| crystal | case | functional | remark | ¹⁷O NMR quadrupolar coupling parameter C_Q [MHz] |
|---|---|---|---|---|
| amorphous InGaZnO₄ | O atom (bonded to 1 In, 1 Ga and 1 Zn; 2.89 Å from the defect) at an O vacancy (charge +2; the missing O was bonded to 2 In and 2 Zn; nearest metals Zn at 2.2 Å, In at 2.3 Å, In at 2.4 Å, Zn at 2.5 Å and Zn at 3.4 Å) | LAK on r2SCAN geometries | such values missed their lab check; a learned potential made the glass; the sign means little, as η is near 1 | -3.84 |